crystal & space group & case & functional & remark & result \\
\hline
Ni2Co7 & P-31m & - & r2SCAN & - & electronic DOS in a window of about ±0.4 eV centered on the Fermi energy 0.928 states/eV per atom; spin polarization near EF -68.11 %; maximum local spin moment 2.018 Bohr magnetons \\
Al4GaFe7 & P-3m1 & - & LDA & - & magnetization M 1.1 μB/atom \\
Sc2La2Ge2N & I4/mmm & (100) surface plane, 8.7 Å thick layer & PBEsol & - & surface energy γ 1.4 J/m2 \\
A15 AuTa3 & Pm-3n & Hf on the Ta site (HfTa), 1-in-24 replacement & PET-OMat-S (machine-learned potential) & - & substitution energy -0.2 eV \\
2H-Ag & - & Mo substitutional (MoAg), 1-in-36 replacement & TM & doubtful: the run may have ended in a false, metastable or unconverged electronic or spin state & electronic DOS in a window of about ±0.4 eV centered on the Fermi energy 0.413 states/eV per atom; net μ_spin per cell 0.003 Bohr magnetons; maximum local spin moment 0.005 Bohr magnetons \\
Rb2CdF2Cl2 & I4/mmm & - & PET-MAD-S 1.6 (machine-learned potential) & - & formation energy -2.4 eV atom⁻¹ \\
Ta2Nb7 & C2/m & (010) surface, 4.6 Å film & HSE06 & doubtful: it includes the strain energy of another functional's geometry & surface energy γ 2.4 J/m2 \\
Ni7Si & Fm-3m & Ge on the Si site (GeSi), 1-in-4 replacement & PBEsol & doubtful: the average over energy may be far from the value at the Fermi level itself, and can even change the other way & spin polarization near EF -33.55 % \\
Ba2Sr3Ca4 & C2/m & (001) surface, 8.6 Å film & r²SCAN+SOC & - & electronic DOS in a window of about ±0.2 eV centered on the Fermi energy 1.407 states/eV per atom \\
Ta3HfN6 & P2_1/m & neutral Ta vacancy (VTa) (site 3 of 3), simulation box of 40 atoms & r²SCAN+SOC & - & electronic DOS in a window of about ±0.4 eV centered on the Fermi energy 0.121 states/eV per atom \\
Sn3Pd2Y3 & P-62m & (10-10) surface plane, 13.1 Å thick layer & HSE06 & - & work function 3.6 eV \\
MnRhCoSi & F-43m & (110) surface, 6.1 Å film & r2SCAN & - & magnetization M 1.3 μB/atom \\